1. BaAgCl6 in R-3m, #166: DFT (PBEsol) volume 25 Å³/atom
2. TaPt2Ni in Pmmn, #59: MACE-MPA-0 (machine-learned potential) (remark: without LO-TO splitting) highest zone-center phonon 193 cm-1